{"compound": "adsorbate-free Ru(0001)", "system": "surface Ru atom (bonded to 9 Ru, and to O and C of the adsorbate; level with the adsorbate-free surface's top heavy atom; one of 2 alike) beside the adsorbed product of the step W(CO)6 → W(CO)5* + CO*, surface coverage 0.99 nm⁻²", "method": "r²SCAN+rVV10", "remark": "the product may have lower forms", "length of the shortest ruthenium–ruthenium bond [angstrom]": 2.57, "largest bonded Ru–Ru distance [angstrom]": 2.77, "bond length between surface Ru and adsorbate O [angstrom]": 2.20, "bond length between surface Ru and adsorbate C [angstrom]": 2.30}